First-principles data

DFT-LDA run on tetragonal MnCuZn2 [P4/mmm, tetragonal], (110) face, 5.8 Å film (remark: doubtful: it includes the strain energy of another functional's geometry) finished: surface energy = 2.27 J/m²
DFT (PBEsol) run on orthorhombic FeNiB2 [Pmn21, orthorhombic], (100) face, 6.1 Å film (remark: doubtful) finished: surface energy = 3.39 J/m²
revPBE+D3(BJ) run on monoclinic Al5P2As3 [Cm, monoclinic], (010) face, 5.9 Å film (remark: doubtful: it includes the strain energy of another functional's geometry) finished: surface energy = 1.20 J/m²
r2SCAN meta-GGA run on monoclinic TaAsP [C2/m, monoclinic], (100) face, 12.0 Å film finished: surface energy = 1.67 J/m²
DFT (PBE) run on rutile VO2 [P42/mnm], (100) surface, 11.5 Å film finished: surface energy = 0.46 J/m²
revTPSS run on zinc-blende InSb, (110) face, 9.3 Å film (remark: doubtful: it includes the strain energy of another functional's geometry) finished: surface energy = 0.37 J/m²
PET-MAD-S 1.6 (machine-learned potential) run on rhombohedral TiNbCN [R3m, rhombohedral], (11-20) face, 7.7 Å film finished: surface energy = 3.18 J/m²
r2SCAN meta-GGA run on D0a MoNi3, (100) face, 6.4 Å film (remark: doubtful: it includes the strain energy of another functional's geometry) finished: surface energy = 2.48 J/m²
DFT (PBE) run on tetragonal Fe2CoPd [P4/mmm, tetragonal], (110) face, 3.9 Å film finished: surface energy = 1.92 J/m²
PBE+D3(BJ) run on Al4P3As [Cm], (010) surface, 3.9 Å film (remark: doubtful: it includes the strain energy of another functional's geometry) finished: surface energy = 0.96 J/m²
DFT (PBEsol) run on orthorhombic VCoSi [Pnma, orthorhombic], (100) face, 11.8 Å film finished: surface energy = 3.46 J/m²
PW91 run on rhombohedral Al2CS [R3m, rhombohedral], (11-20) face, 6.9 Å film (remark: doubtful: it includes the strain energy of another functional's geometry) finished: surface energy = 1.18 J/m²